- MgNiP in I4/mmm: r2SCAN length of lattice vector a 3.773 Å, unit-cell edge length c 11.76 Å, calculated density 4.521 g cm⁻³, mean nearest-neighbour distance 2.433 Å
- ScInAl₂N₄ in P-4m2: r2SCAN heat of formation -1.24 eV/atom
- HfZr2Ru3 in P4/mmm: PBEsol frequency of the lowest Γ-point optical mode (negative values denote imaginary frequencies) 79.53 cm⁻¹
- Sn₂Hg₃Se₂Te₃ in R3m: PET-OMat-S (machine-learned potential) V/N 28.7 Å3/atom
- Li2TlAlSe4 in I-4, -2% biaxial strain in the (001) plane: vdW-DF-C09 V/N 24.8 Å3/atom
- Hf₃TiRh₄P₄ in P-43m: r2SCAN heat of formation -1.10 eV/atom
- TaNbCo₆ in Fm-3m: PBEsol bulk modulus B_0 268 GPa
- Ga₂PAs in R-3m: PET-OMat-S (machine-learned potential) heat of formation -0.23 eV/atom